Simulation summary

Calculations on MnCr2Se2S2 [F-43m] with DFT-r2SCAN (remark: without LO-TO splitting) yield a highest phonon wavenumber at q = 0 (without LO–TO splitting) of 346 cm⁻¹.
Calculations on pavonite (Bi3AgS5) with DFT-r2SCAN (remark: without LO-TO splitting) yield a highest phonon wavenumber at q = 0 (without LO–TO splitting) of 306 cm⁻¹.
Calculations on FeMgSiO4 olivine with r²SCAN+U (remark: without LO-TO splitting) yield a highest phonon wavenumber at q = 0 (without LO–TO splitting) of 982 cm⁻¹.
With DFT-r2SCAN, we obtain for La3ONSe2 [No. 12] (remark: without LO-TO splitting) a highest phonon wavenumber at q = 0 (without LO–TO splitting) of 525 cm⁻¹.
Calculations on C12H18BaN8O10 [No. 5] with r²SCAN+rVV10 (remark: without LO-TO splitting) yield a highest phonon wavenumber at q = 0 (without LO–TO splitting) of 3491 cm⁻¹.
With DFT-r2SCAN, we obtain for yttrium disulfide [No. 12] (remark: without LO-TO splitting) a highest phonon wavenumber at q = 0 (without LO–TO splitting) of 517 cm⁻¹.
Calculations on ε-Bi2O3 [Pccn] with DFT-r2SCAN (remark: without LO-TO splitting) yield a highest phonon wavenumber at q = 0 (without LO–TO splitting) of 611 cm⁻¹.
Calculations on AlScCu2O4 [No. 164] with DFT-r2SCAN (remark: without LO-TO splitting) yield a highest phonon wavenumber at q = 0 (without LO–TO splitting) of 771 cm⁻¹.